Computed values

Crystal & Symmetry & System & Functional & Calculated energy gap [eV] \\
\hline
CdZnTeSe & R3m, no. 160 & - & HSE06 & 1.65 \\
BaAl2Te4 & P4/nbm, no. 125 & start: r²SCAN & GW (G₀W₀@r2SCAN) & 2.88 \\
PdCu47Ge6 & P1, no. 1 & - & r²SCAN & 0.00 \\
Ca5Ga6O14 & Cm & - & HSE06 & 4.82 \\